Crystal & Space group & System & Functional & Remark & Result \\
\hline
FSG (SiOF) with 7 at.% F (modeled as Si$_{36}$F$_8$O$_{68}$) & - & reaction Si-O + NH3 → Si-NH2 + H-O of one molecule with one Si-O bond, at one 1.61 Å bond picked for a low transition state, with the attacked Si bonded to 1 F and 3 O, and the leaving O to 2 Si at an angle of 135° to the bond, at the transition state & r2SCAN+rVV10 & the glass is a bond-switching model & imaginary wavenumber with the rest of the glass held still 235 cm-1; distance from the attacked Si to the leaving O 2.50 Å; distance from the attacked Si to the molecule's N 1.80 Å; distance from the molecule's N to the transferred H 1.13 Å; distance from the leaving O to the transferred H 1.44 Å \\
the reaction CH2CHCH2* → CH2CCH2* + H* on Mo(111) & - & - & rev-vdW-DF2 & - & C-H distance in the transition state (breaking bond) 1.71 Å; magnitude of the transition state's imaginary frequency (rigid slab) 212 cm-1; net Bader charge on the adsorbate in the transition state -1.10 e; zero-point correction to the forward barrier -0.17 eV \\
gas-phase reaction Zr(allyl)Cl3 → ZrCl3 + allyl & - & - & PBE0-D3(BJ) & not checked against measurements & bond dissociation enthalpy at 298 K 258.3 kJ/mol; reaction entropy at 298 K and 1 bar 169 J/(mol K) \\
reaction SiCl* → Cl* + Si* on Mo/Si-terminated tetragonal MoSi2(110) & - & - & rev-vdW-DF2 & this method missed its lab check; an earlier saddle may be higher & activation barrier from the adsorbed reactant 0.04 eV \\
BN & F-43m & vanadium (V, which isn't a vacancy) on B's site, in its lowest form at each charge & DFT (r2SCAN) & not checked against measurements & isotropic principal value of the elastic dipole (positive if it expands the crystal) (charge 0) 26.9 eV \\
copper interstitial in amorphous ZrO$_2$ & - & charge q = +1, E$_F$ − E$_{VBM}$ = E$_g$/2, mean of the per-cell minimum-energy sites & HSE06 on r2SCAN geometries & not checked against measurements; a learned potential made the glass & solution energy (against a free Cu atom) -3.06 eV \\
cubic Y$_2$O$_3$ & No. 206 & $\mathrm{V_{O}}$–$\mathrm{N_{O}}$ center, lowest-energy structure on the migration pathway & DFT (r2SCAN) & a rival form or path lies close; not checked against measurements & lowest principal value of the elastic dipole (positive if it expands the crystal) (charge +1, Fermi level at the valence band top) -0.6 eV; middle principal value of the elastic dipole (positive if it expands the crystal) (charge +1, Fermi level at the valence band top) 5.6 eV; highest principal value of the elastic dipole (positive if it expands the crystal) (charge +1, Fermi level at the valence band top) 6.8 eV \\
amorphous InGaZnO_x (In/Ga/Zn molar ratio 1/1/4) & - & O atom (neighbours Zn at 1.87 Å (which has 4 O), Zn at 2.07 Å (4 O), In at 2.10 Å (5 O), Zn at 2.44 Å (5 O); 3.99 Å from the defect) at an O vacancy (charge 0; the missing O was bonded to 1 Ga and 2 Zn; nearest metals Ga at 1.5 Å, Zn at 1.7 Å, Zn at 1.7 Å, Zn at 3.4 Å and Zn at 3.4 Å) & HSE06 ΔSCF on r2SCAN geometries & not checked against measurements; a learned potential made the glass & core-level O 1s binding-energy shift (relative to its element's mean in the defect-free film) -0.62 eV \\
bare cubic TaN(100), distorted & - & bis(2,4-dimethylpentadienyl)ruthenium adsorbed, 1.54 nm² cell & RPBE//r2SCAN+rVV10 & not checked against measurements; includes a rearrangement of the surface; its electronic state is in doubt; the adsorbed molecule has a nearly broken bond; the ideal slab's distortion is peculiar to this cell & molecular adsorption energy (negative if bound) -1.21 eV \\
a-Al$_2$O$_3$ between two TiN(001) contacts & - & Al atom (bonded to 6 O at 1.87 to 2.19 Å; 3.9 Å into the amorphous Al2O3 from the electrode's outer plane) in a stack & r2SCAN ΔSCF & atoms' shifts narrowly missed their lab check; one small model of the interface; the stack has a lower, rebuilt form; the shift's zero is unsure by a few tenths of an eV; the frozen core made Al's shifts 12% off in test molecules & core-level Al 2p binding-energy shift (relative to the mean line 3 to 5.5 Å from the metal in the amorphous Al2O3) 0.05 eV \\
isolated Br⁰–Ag⁰ atom pair & - & lowest state found, E$_{int}$/V$_{nn}$, with V$_{nn}$ the nuclear repulsion energy & scalar-relativistic r2SCAN & not checked against measurements & screening function (1.3 Å apart) 0.00244; screening function (1.4 Å apart) 0.00164; screening function (1.5 Å apart) 0.00106; screening function (1.6 Å apart) 0.000650; screening function (1.8 Å apart) 0.000134; screening function (2 Å apart) -0.000128 \\
Pt5AgSi & P4/mmm & r2SCAN structure & hybrid DFT (HSE06) & - & product ρλ of resistivity and mean free path (constant mean free path, along a) 8.95 ×10⁻¹⁶ Ω m²; product ρλ of resistivity and mean free path (constant mean free path, along c) 8.49 ×10⁻¹⁶ Ω m²; product ρλ of resistivity and mean free path (constant mean free path, from the conductivity's mean over directions) 8.79 ×10⁻¹⁶ Ω m² \\
gas-phase proton-transfer reaction ScCl$_3$ + N$_2$H$_4$ → Sc(NH$_2$NH)Cl$_2$ + HCl & - & - & ωB97M-V//ωB97X-D3(BJ) & - & Eckart tunneling factor at the highest transition state (100 °C) 1; Eckart tunneling factor at the highest transition state (200 °C) 1; Eckart tunneling factor at the highest transition state (300 °C) 1; Eckart tunneling factor at the highest transition state (400 °C) 1 \\
low-density a-InGaZnO$_4$ model with ρ = 5.53 g·cm⁻³ & - & Zn atom (bonded to 4 O at 1.93 to 2.07 Å) (the lower in coupling of 2 such), pristine, quenched model 7 & LAK on r2SCAN geometries & such values missed their lab check; a learned potential made the glass & quadrupole coupling C_Q of ⁶⁷Zn 19.5 MHz \\
the first transition state in the aqueous cleavage of the Si-N bond of Si(OH)3-N(SiH3)2 (a cluster model of silicon nitride) by H3PO4 with H3O⁺ & - & 3 further explicit waters, etchant at 1 mol/L, its parts already together, associative path; at this point: Si-O forms & ωB97M-V/SMD//B3LYP-D4 & - & Si-N Wiberg bond order (bond to the leaving group) 0.51; intrinsic atomic orbital charge on the central Si 1.87 e; intrinsic atomic orbital charge on the leaving N -1.09 e; Si-O Wiberg bond order (forming bond) 0.15 \\
reaction hfac* → CHC(CF3)O* + CF3CO* on Ir(111) & - & hfac: hexafluoroacetylacetonate & r2SCAN+rVV10//rev-vdW-DF2 & not checked against measurements & reaction energy (each species adsorbed separately) -0.33 eV \\